r²SCAN predicts that a Pd atom occupying a Si lattice site (Pd_Si) in 4H-silicon carbide (4H polytype, +2 charge state, Si site with 4 C neighbors at 1.89–1.90 Å) (remark: such values missed their lab check) has a carbon 1s initial-state chemical shift in binding energy, referenced to the perfect lattice and averaged over the 3 atoms in the lower-valued of 2 distinct sets lying 2.0 Å from the centre of the defect of 2.14 eV, a C 1s BE(defective) − BE(pristine), initial state only, single atom, higher-valued of 2 kinds of site at 2.0 Å from the defect centre of 2.20 eV and a C 1s binding energy shift relative to defect-free bulk in the initial-state approximation (single atom 4.8 Å from the defect centre) of 0.79 eV.